## SbSiTe3 (R-3)
r2SCAN+rVV10 results
electron effective mass in the ab plane: 0.13 mₑ
electron effective mass me* along the c direction: 0.40 mₑ